Calculated properties

formula, space group, system, method, remark, result
InGaAsSb, "P4mm, #99", "(110) surface, 16.1 Å film", TM, -, work function 4.24 eV
MgSiPAs, "I212121, #24", -, PET-MAD-S 1.6 (machine-learned potential), -, cell volume per atom 22.2 Å3/atom
ScPdSi, Pnma, "(001) surface, 11.2 Å film", HSE06, -, work function 3.35 eV
ZrRuIrAl, "F-43m, #216", "(110) surface, 4.4 Å film", LDA, -, calculated E_gap 0.00 eV
RuIr3, Pm-3m, "(111) surface, 4.4 Å film", PBEsol, doubtful, average DOS within approximately ±0.2 eV of the Fermi level 1.619 states/eV per atom
B4As3P, "P63mc, #186", -, MS1, -, formation enthalpy -0.21 eV atom⁻¹
La5Sn3I, "P63/mcm, #193", -, PBEsol, -, average DOS within approximately ±0.4 eV of the Fermi level 0.876 states/eV per atom
CaMgSb2, Pmmn, -, r²SCAN, -, unit-cell parameter a 4.407 angstrom; unit-cell parameter b 4.410 angstrom; cell length c 11.45 angstrom; calculated density 4.596 g/cm^3; mean NN distance 3.043 angstrom; closest atom–atom distance 2.869 angstrom